Simulation summary

| Crystal | Space group | System | Theory | Result |
|---|---|---|---|---|
| Sn3S2Se4 | P3m1 | -1% uniaxial strain along [0001] | HSE06+D3(BJ) | calculated bandgap 1.37 eV |
| Rb2Sc2F4Br3Cl | I4mm | -3% biaxial strain in the (001) plane | r2SCAN meta-GGA | static relative permittivity 7.1 |